DFT results

Formula, Symmetry, Case, Method, Result, measured
As2SO2, C2, -, LMBJ, "calculated direct gap E_g,dir 4.017 eV", -
chalcopyrite copper aluminum ditelluride, -, uniaxial strain ε = -0.75% along [001], DFT-HSE06, "calculated direct gap E_g,dir 2.204 eV; hole effective mass m_h* harmonically averaged over directions 0.320 mₑ", "unstrained CuAlTe2 (chalcopyrite, I-42d): band gap 2.06 eV (300 K)"
C34H44, P-1, P = 4.5 GPa, DFT (LDA), "calculated direct gap E_g,dir 1.205 eV", -
LiNbO3-type zinc metatitanate, -, sheared by +1.5% between the [0001] and [1-100] axes, DFT-r2SCAN, "calculated direct gap E_g,dir 3.236 eV", unstrained ZnTiO3 (R-3): band gap 3.06 eV
H2Ca2O3, P-3m1, "uniaxially strained by +1.6% along [11-20], zero transverse strain", DFT (LDA), "calculated direct gap E_g,dir 3.695 eV", -
PbMg4SiO8, P3m1, -, DFT-HSE06, "calculated direct gap E_g,dir 3.744 eV; median of the energy distribution of optical transitions 11.65 eV", -
BiAlBa2O6, I4/mmm, in the unit cell of Sr2AlBiO6, B3PW91, "calculated direct gap E_g,dir 2.286 eV", -
C6H4N2O4, P21/c, P = 4.5 GPa, HISS, "calculated direct gap E_g,dir 3.413 eV", -
C2H6IBi, Pbca, -, DD-PBE0+SOC, "calculated direct gap E_g,dir 4.035 eV", -
wurtzite aluminum phosphide, -, "(0001) biaxial strain, ε = -2.25%", DFT-HSE06, "calculated direct gap E_g,dir 3.646 eV", "unstrained AlP (F-43m): smallest direct gap 3.6 eV (298 K, at zone centre)"
double perovskite La2MgGeO6, -, "(0001) biaxial strain, ε = -3%", TASK, "calculated direct gap E_g,dir 5.827 eV", -
zavaritskite (BiOF), P4/nmm, -, DFT-HSE06, "calculated direct gap E_g,dir 4.276 eV", band gap 3.64 eV